DFT-PBEsol run on HfB (space group Cmcm), (100) surface, 10.5 Å film finished: specific surface energy = 3.07 J/m²
DFT-r2SCAN run on Ti3V2N4 (space group C2/m), (001) surface, 18.6 Å film finished: specific surface energy = 2.70 J/m²
DFT-PBEsol run on In2O7Ti2(110) surface (space group C2/m, #12), d_slab = 5.2 Å finished: specific surface energy = 0.96 J/m²
HISS run on Ni2AlP (space group P21/c), (001) surface, 7.8 Å film (remark: doubtful: it includes the strain energy of another functional's geometry) finished: specific surface energy = 2.15 J/m²
r2SCAN+rVV10 run on wolframite-type magnesium molybdate(001) surface (space group P2/c, #13), d_slab = 9.8 Å finished: specific surface energy = 1.17 J/m²
DFT-r2SCAN run on Pb2S3Sn(001) surface (space group Immm, #71), d_slab = 18.6 Å finished: specific surface energy = 0.39 J/m²
DFT-HSE06 run on CoHf5Zn4(110) surface (space group P4/mmm, #123), d_slab = 4.6 Å (remark: doubtful: it includes the strain energy of another functional's geometry) finished: specific surface energy = 1.85 J/m²
mBEEF run on Ru3Pt2Ag (space group Cm), (010) surface, 4.1 Å film (remark: doubtful: it includes the strain energy of another functional's geometry) finished: specific surface energy = 2.14 J/m²